Within PBEsol on HSE06 geometries, Ga-site Zn paired with Ga-site Al in beta-Ga2O3 (C2/m) (charge 0, spin 1/2, on the Ga site with 4 O at a mean 1.84 Å and the Ga site with 6 O at a mean 2.00 Å, about C1 symmetry, nucleus: Al with 6 O at 1.87 to 1.99 Å, part of the defect, 1.96 Å from the atom with the most spin) is found to have a quadrupole coupling constant CQ(²⁷Al) of 2.53 MHz and a Voronoi atomic spin population ρ of -0.004 electrons.
Within PBEsol ΔSCF on r2SCAN+rVV10 geometries, a surface O atom (bonded to 2 Ta, and to Ta of the adsorbate; 2.0 Å below the adsorbate-free surface's top heavy atom) beside the adsorbed product of the step O-H* + O-TaCl4* → (O)2TaCl3* + HCl (earlier: TaCl5 binds at O-H and loses Cl as HCl) on Ta2O5 (amorphous, 4.7 surface OH per nm²) (coverage 0.79 per nm²) (remark: its lab check passed, but had no case like this; one small patch, and a learned potential made the glass; the surface is metastable, as it has a lower form; the product may have lower forms) is found to have a binding energy Eb of the oxygen 1s level with respect to the vacuum level of the surface without adsorbates (calibrated to one measured line) of 534.88 eV and an O 1s core-level shift with respect to the substrate line of -0.47 eV.
Within r2SCAN-D4//ωB97X-D3(BJ), the oxidative addition [Ir(Me-amd)(CO)2] + H2O → [IrH(Me-amd)(OH)(CO)2] in the gas phase (Me-amd: N,N'-dimethylacetamidinate) (remark: the same calculation in ωB97M-V missed its lab check on transition metals' reaction enthalpies) is found to have an enthalpy change of the reaction at 298 K of 6.3 kJ mol⁻¹.
SiH3Cl* → SiH3* + Cl*, Ni/Si-terminated NiSi(111), 1.9 Me-amd nm⁻² precoverage (1.54 nm² cell, Me-amd: N,N'-dimethylacetamidinate) was studied in r2SCAN+rVV10//rev-vdW-DF2 (remark: the same calculation in rev-vdW-DF2 missed its lab check on clean surfaces' barriers; the layer rearranges into a higher form than its reference, and a lower one may exist; the saddle has no imaginary mode on a rigid slab; the search may have missed a lower arrangement of the layer; a lower path, on which other bonds change too, may exist; the barrier may be too low, as DFT didn't follow the whole path; getting through the layer probably has a higher barrier), where its reverse activation energy relative to the separately adsorbed products equals 1.23 eV.
Within r2SCAN+rVV10, a lone P ad-atom on Al(111) (remark: this method missed its lab check on barriers) is found to have a surface migration energy by the hopping mechanism, easiest direction of 0.379 eV.
Within RPBE//r2SCAN+rVV10, the reaction In(CH3)2* → InCH3* + CH3* (decomposition of an adsorbed fragment; the group's CH3 moves to a surface In atom that is three or more bonds from its site, and its In atom bonds to a surface N atom that is two bonds from its site) at two bonded surface atoms (In-H and N-In(CH3)2) on otherwise adsorbate-free InN(10-10) surface (1.61 nm² cell) (remark: not checked against measurements; the initial surface has a lower form; the surface rearranged as it relaxed) is found to have an energy of the products relative to the reactants of -0.30 eV and a ΔE_rxn, product at the best site found of -0.96 eV.
Within DD-PBE0 on HSE06 geometries, Nb on Si's site in 4H-SiC (P63mc) (4H polytype, charge 0, spin 1/2, on the quasi-cubic site of Si, about C1 symmetry) (remark: not fully relaxed) is found to have a combined contribution of all carbon atoms to the net spin magnetisation of 0.16 electrons, a combined contribution of all niobium atoms to the net spin magnetisation of 0.67 electrons and a combined contribution of all silicon atoms to the net spin magnetisation of 0.18 electrons.
Within HSE06 on r2SCAN geometries, an O vacancy holding one H (charge 0; as H on metal; the missing O was bonded to 2 Ga and 1 Zn; nearest metals Zn at 1.6 Å, Ga at 1.9 Å, Ga at 2.7 Å, Zn at 2.8 Å and Zn at 3.6 Å) in amorphous InGaZnO4 of low density (5.24 g/cm³) (remark: not checked against measurements; a learned potential made the glass; this form is never the stable one in HSE06) is found to have an rms EPR linewidth ΔB_rms (whole pattern, In, Ga and H hyperfine structure) of 106.8 mT, a standard deviation σ of the entire In, Ga and H hyperfine pattern in ESR after removing the nucleus with the largest contribution of 5.0 mT and a spin participation ratio (as a fraction of a cell of about 170 atoms) of 0.027.